First-principles data

gas-phase ligand exchange Mo((CH3)3CN)2(N(CH3)2)2 + AlH3 → MoH((CH3)3CN)2(N(CH3)2) + AlH2(N(CH3)2) / ωB97X-D3(BJ) / molar reaction entropy Δ_rS at T = 298 K and p = 1 bar: 13.7 J/(mol K) / ΔZPE of reaction: 9.2 kJ/mol
post-reaction complex of the gas-phase protolysis Pt(OH)F₅ + H₂O → Pt(OH)₂F₄ + HF, triplet / ωB97X-D3(BJ) / sum of atomic spin populations over the first reactant: 1.10
TiSi₂O₆ with an amorphous structure, reaction Ti-O + NH3 → Ti-NH2 + H-O of one molecule with one Ti-O bond, at one 1.79 Å bond picked as typical, with the attacked Ti bonded to 5 O, and the leaving O to 2 Ti at an angle of 120° to the bond / PBE0-D3(BJ) on r²SCAN+rVV10 geometries (remark: a learned potential made the glass; the attacked bond doesn't fully break) / calculated product-state energy gap of the cell at the Gamma point: 5.67 eV
AlN(10-10), with one NH2 on each top Al and one H on each top N, reaction N-AlCl2* + NH2 → N-AlCl(NH2)* + Cl (ligand's substitution by a radical; following N-H* + AlCl3 → N-AlCl2* + HCl; the grafted Al is bonded to one N and two NH2 of the surface), 0.93 nm² cell / r²SCAN+rVV10 (remark: not checked against measurements) / pre-reaction adsorption energy (negative = energetically favorable): -0.26 eV / reaction energy from separated reactants to separated products: 0.83 eV / energy of the adsorbed products relative to the separated reactants, prior to desorption: -0.63 eV / energy required to desorb the gaseous product: 1.46 eV
magnesium oxide (MgO) [Fm3̄m, No. 225], point defect Sn_Mg, charge +1, spin 1/2, about Oh symmetry / HSE06 (remark: this charge is never the stable one) / total net spin on magnesium atoms: 0.07 electrons / total net spin on oxygen atoms: 0.60 electrons / total net spin on tin atoms: 0.33 electrons
gaseous SiOI2, name: diiodooxosilicon / G0W0@ωB97X-D3(BJ)//ωB97X-D3(BJ) / ionisation energy of occupied level 7, counted from the highest, degenerate levels grouped: 12.8 eV / ionisation energy of occupied level 8, counted from the highest, degenerate levels grouped: 13.3 eV / ionisation energy of occupied level 9, counted from the highest, degenerate levels grouped: 16.0 eV
Si-Si bond oxidation of SiF₃-SiF₃ (silicon cluster model) by HO₂⁻ in aqueous solution, 3 further explicit waters, etchant at 1 mol/L, multistep oxidation / ωB97M-V/SMD//B3LYP-D4 (remark: this method missed its lab check) / electronic energy of the pre-reaction complex with respect to the separated reactants: -34.1 kJ/mol / electronic energy of TS1 (Si–O bond formation) relative to the isolated reactants: -29.4 kJ/mol / electronic energy of intermediate 1 (adduct) referenced to the infinitely separated reactants: -171.5 kJ/mol / TS2 electronic energy referenced to the free reactants (Si-O bond-forming step): -165.8 kJ/mol / relative electronic energy of the second intermediate (adduct, separated reactants set to zero): -177.3 kJ/mol / electronic energy of the third transition state relative to the separated reactants (Si-O forms, Si-Si breaks, O-O breaks and 3 H transfers): -141.2 kJ/mol
interstitial O near the interface of amorphous Al2O3 on amorphous In3GaZn2O8, 1.4 Å into the amorphous Al2O3 from interface 2, bonded to 1 Al + 2 O at charge +2, bonded to 3 Al + 1 In at charge -2 / HISS (remark: one site in one model; shallow levels aren't counted; includes a wider rearrangement of the stack) / stable charge state q at E_F = E_V (amorphous In₃GaZn₂O₈): 2 e / stable charge q with the Fermi energy at the amorphous In₃GaZn₂O₈ conduction-band edge: -2 e
zircon (ZrSiO₄), Hᵢ–P_Si center, charge 0, Cs symmetry / r2SCAN / length of the defect's P-H bond: 1.388 Å / total magnetic moment (spin contribution): 0 Bohr magnetons
amorphous hydrogenated silicon carbide (a-SiC:H) containing 42 at.% hydrogen (Si₄₀C₄₄H₆₀ model), reaction Si-Si + HBr → Si-Br + H-Si of one molecule with one Si-Si bond, at one 2.39 Å bond picked for a low transition state, for a low product and as typical, with the attacked Si bonded to 2 C and 2 Si, and the leaving Si to 1 H, 2 C and 1 Si at angles of 98°, 116° and 116° to the bond, at the transition state / r²SCAN+rVV10 (remark: the glass is a bond-switching model) / imaginary frequency (rest of the glass fixed): 743 cm-1 / distance d between the Si at the site of attack and the leaving Si: 2.73 Å / distance between the attacked Si and the Br of the molecule: 3.05 Å / d(Br_molecule–H_transferred): 1.80 Å / Si···H distance (leaving atom to transferred atom): 2.21 Å
HfSiO4 [I41/amd], Si on Hf's site next to Ti on Hf's site, charge +1, spin 1/2, about C1 symmetry, nucleus: Si with 5 O at 1.72 to 1.85 Å and 1 Si at 2.53 Å, part of the defect, 3.05 Å from the atom with the most spin / HSE06 (remark: the isotropic part lacks core polarization) / smallest-magnitude principal value of the ²⁹Si hyperfine tensor: 0.95 MHz / intermediate-magnitude principal value of the ²⁹Si hyperfine tensor: 2.19 MHz / ²⁹Si principal hyperfine coupling constant of largest magnitude: 2.22 MHz
HZO (HfZrO₄) [Pc, No. 7], W_Hf–F_O center, polar orthorhombic phase, Hf and Zr in alternate (001) planes, charge 0, spin 3/2, on the O site with 2 Hf and 1 Zr at a mean 2.11 Å, about C1 symmetry, nucleus: Zr with 7 O at 2.04 to 2.25 Å, 3.35 Å from the atom with the most spin / PBEsol on HSE06 geometries / ∫(ρ↑ − ρ↓) dV over the atom's Voronoi cell: 0.017 electrons
the gas-phase ligand exchange RhCl3 + GeH4 → RhHCl2 + GeH3Cl / PBE0-D3(BJ)//ωB97X-D3(BJ) (remark: not checked against measurements; a ground state's spin is unsure; a lower saddle may exist) / ΔH_TS (298 K, singlet, step 1 of 2, vs. separated reactants): -44.5 kJ/mol
cubic diamond (carbon), V_C–Si_C center, charge +1, spin 1/2, about C2h symmetry, nucleus: C with 4 C at 1.54 to 1.56 Å, 2.49 Å from the atom with the most spin, mean of 2 alike / r²SCAN on HSE06 geometries / ∫(ρ↑ − ρ↓) dV over the atom's Voronoi cell: 0.015 electrons
amorphous In2O3, O atom (bonded to 3 In; to 4 In without the defect; 3.37 Å from the defect) at an O vacancy (charge +2; the missing O was bonded to 4 In; nearest metals In at 2.5 Å, In at 2.5 Å, In at 2.5 Å, In at 2.7 Å and In at 3.5 Å) / HSE06 on r²SCAN geometries (remark: such values missed their lab check; a learned potential made the glass) / oxygen-17 quadrupolar coupling C_Q: 5.42 MHz
amorphous In-Ga-Zn oxide (In:Ga:Zn = 1:2:1), O atom (bonded to 1 Ga and 2 Zn; 3.94 Å from the defect) at an O vacancy (charge +2; the missing O was bonded to 1 In, 1 Ga and 1 Zn; nearest metals Zn at 2.5 Å, In at 2.8 Å, Ga at 2.9 Å, Ga at 3.2 Å and Zn at 3.3 Å) / r2SCAN (remark: such values missed their lab check; a learned potential made the glass) / oxygen-17 quadrupolar coupling C_Q: 5.03 MHz / η_Q: 0.17
SiH(NMe2)3 adsorbed on bare monoclinic HfO2(001), coverage 0.95 per nm², reacted: split into SiC4H13N2 (on Hf and O) and C2H6N (on Hf), 1 Si-N bond opened / HSE06-D3//r²SCAN+rVV10 (remark: not checked against measurements; the surface is metastable, as it has a lower form; other products may be lower) / reaction energy for chemisorption from the gas, with reaction at the surface (negative = exothermic): -3.58 eV
glassy Ga₂O₃, O atom (bonded to 3 Ga; 2.72 Å from the defect) at an O vacancy (charge +2; the missing O was bonded to 3 Ga; nearest metals Ga at 2.0 Å, Ga at 2.2 Å, Ga at 2.6 Å, Ga at 3.1 Å and Ga at 3.4 Å) / r2SCAN (remark: such values missed their lab check; a learned potential made the glass) / oxygen-17 quadrupolar coupling C_Q: 6.94 MHz / η_Q: 0.34
diffusive transport of titanium in the bulk of iridium / RPBE (remark: the same calculation in r2SCAN missed its lab check) / diffusion barrier of the Ti_IrV_Ir pair: 2.66 eV
Al₃As₄In [P4̄3m, No. 215], point defect Ge_As, an ordered alloy / G0W0@r²SCAN + r²SCAN relaxation energies (remark: not converged with the cell's size; not checked against measurements) / (0/-) charge transition level above the VBM: 0.50 eV
Si(110) surface with each topmost Si atom bonded to one H atom, etch step (*Si)(*SiH)2SiH + F2(g) → (*Si)(*SiH)SiHF + *SiHF (F2 breaking the Si-Si chain bond), 1.25 nm² cell / RPBE//r²SCAN+rVV10 (remark: not checked against measurements; the molecule's second half may instead land elsewhere or escape) / energy of reaction (infinitely separated reactants to product): -5.83 eV
the reaction AlH2Cl* → AlH2* + Cl* on Al-terminated D023-ZrAl3(110) / r²SCAN+rVV10//rev-vdW-DF2 (remark: the same calculation in rev-vdW-DF2 missed its lab check) / forward activation barrier from the adsorbed reactant: 0.41 eV / apparent activation barrier, referenced to the gas-phase reactant: -1.99 eV
the reactant complex of the gas-phase protolysis Al(NH2)Cl2 + NH3 → Al(NH2)2Cl + HCl, singlet / PBE0-D3(BJ)//ωB97X-D3(BJ) (remark: not checked against measurements) / H(298 K) − ΣH(free reactants, 298 K): -131.0 kJ/mol
amorphous InGaZnO_x (In/Ga/Zn molar ratio 2/3/1), In atom (with a share of the trapped electrons; neighbours O at 2.11, 2.14, 2.16 and 2.24 Å; nearest metal In at 2.75 Å; 4.32 Å from the defect) at interstitial H (charge -1; as a hydroxyl; nearest metals Ga at 2.5 Å, In at 2.7 Å, Ga at 2.9 Å, In at 2.9 Å and Ga at 3.1 Å) / r2SCAN (remark: such values missed their lab check, which had only other elements; a learned potential made the glass; metals trap two of the electrons, and in HSE06 such forms are almost never as stable as charge +1) / ¹¹⁵In nuclear quadrupole coupling constant (C_Q): -123 MHz / η_Q: 0.81
zinc-blende gallium arsenide [F4̄3m, No. 216], B_Ga–As_Ga center, charge +1, Cs symmetry, local vibrational mode: the 3rd highest of 3 / r2SCAN / ¹¹B→¹⁰B isotope shift of the harmonic frequency for the defect's B atom: 22.2 cm-1
substitutional H at a lattice site 4.0 Å below the ferromagnetic Ni(111) surface, H sits at the side of the vacancy, whose formation is included / rev-vdW-DF2 (remark: this method missed its lab check on pure metals) / E_subst(H_Ni) relative to ½ H₂(g) and ferromagnetic Ni(s): 1.40 eV
gaseous RuF(CO)4, name: tetracarbonylfluororuthenium / binary-encounter-Bethe (BEB) theory on G0W0 levels//ωB97X-D3(BJ) (remark: not checked against measurements) / Maxwellian electron-impact ionization rate coefficient at T_e = 2 eV: 4e-16 m³/s / Maxwellian electron-impact ionization rate coefficient at T_e = 3 eV: 2.9e-15 m³/s / Maxwellian electron-impact ionization rate coefficient at T_e = 5 eV: 1.9e-14 m³/s / Maxwellian electron-impact ionization rate coefficient at T_e = 10 eV: 1.1e-13 m³/s
sinoite (disilicon dinitride oxide), point defect Ni_Si, charge +1, spin 5/2, about C1 symmetry, nucleus: Si with 1 O at 1.61 Å and 3 N at 1.70 to 1.75 Å, 3.06 Å from the atom with the most spin / r²SCAN on HSE06 geometries (remark: the isotropic part lacks core polarization) / isotropic HFCC of ²⁹Si: 3.89 MHz / anisotropic part b of the silicon-29 hyperfine interaction (where A∥ = a + 2b): -0.30 MHz
the reaction Ru(dmbd)(CO)3* → Ru(CO)3* + dmbd* on Ru(10-15) precovered with 5.9 CO per nm², 1.69 nm² cell, dmbd: 2,3-dimethylbutadiene / harmonic transition-state theory on rev-vdW-DF2 (remark: this method missed its lab check on clean surfaces' barriers; any barrier to entering the layer is left out; no saddle was found on the path; may be too fast, as any rise to the separated fragments isn't counted) / log10(s_r) at 300 °C, with s_r the reactive sticking coefficient without blocking by the layer: 0.0
diffusion of the pair of substitutional Ag and a vacancy on Ru sites along the Σ5 (310)[001] symmetric tilt grain boundary in CsCl-type RuAl / RPBE (remark: not checked against measurements) / migration energy along [001]: 2.58 eV
amorphous GaZnO_x (Ga/Zn = 5/1), O atom (bonded to 3 Ga and 1 Zn; 3.39 Å from the defect) at an O vacancy (charge 0; the missing O was bonded to 3 Ga; nearest metals Ga at 1.6 Å, Ga at 1.7 Å, Ga at 2.1 Å, Zn at 2.8 Å and Ga at 3.0 Å) / r2SCAN (remark: such values missed their lab check; a learned potential made the glass) / oxygen-17 quadrupolar coupling C_Q: 2.89 MHz / η_Q: 0.17
α-quartz silica [P3₂21, No. 154], N_O–C_Si center, in its lowest form at each charge / r2SCAN (remark: the supercell may bias an open shell's anisotropy; not checked against measurements) / dE_f/dε for biaxial strain in the (001) plane, tension positive, q = 0: 90 meV/% / strain derivative of the defect formation energy for uniaxial stress along [100] (tensile strain positive), charge state 0, minimum over defect orientations: 5 meV/% / highest slope of formation energy vs. tensile strain among defect orientations, uniaxial stress along [100], charge 0: 63 meV/%